Calculated properties

- Pb5SrTe6 (C2/m): PBEsol energy of formation -0.59 eV per atom
- Br2Cl2MoO (P1): LDA volume 21.6 Å³ per atom